Crystal & Case & Theory & Remark & log10 of the reverse rate coefficient in s⁻¹ per surface site at 300 °C, for unit coverages of the reacting species \\
\hline
conversion of adsorbed HCHO to adsorbed HCO plus adsorbed hydrogen on Ru(0001) covered beforehand by 0.6 p-cymene per nm² & 1.59 nm² cell, cymene: p-cymene & harmonic transition-state theory on optB88-vdW//rev-vdW-DF2 & the same calculation in rev-vdW-DF2 missed its lab check on clean surfaces' barriers; an adsorbed state may be short-lived & 9.0 \\
reaction MoCpCl2* → MoCpCl* + Cl* on Mo(110) & - & harmonic transition-state theory on optB88-vdW//rev-vdW-DF2 & the same calculation in rev-vdW-DF2 missed its lab check on barriers; an adsorbate's ring lies on the surface, and has nearly left its metal; the saddle has no imaginary mode on a rigid slab; the saddle is mainly another motion than the bond's breaking & 4.3 \\